First-principles data

Task: estimate the DFT-r2SCAN result for intermetallic YZnAl (P63/mmc, hexagonal).
Answer: reflectance at a wavelength of 450 nm 36 %, reflectance at a wavelength of 550 nm 42 %, reflectance at a wavelength of 633 nm 51 % and reflectance at a wavelength of 650 nm 53 %